* amorphous InGaZnO4 (cooled at 270 K/ps), O atom (bonded to 3 In at 2.11 to 2.13 Å), defect-free, quenched sample 5: r²SCAN (remark: such values missed their lab check; a learned potential made the glass) electric quadrupole coupling constant C_Q of the O-17 nucleus 5.71 MHz, electric-field-gradient (EFG) asymmetry η 0.10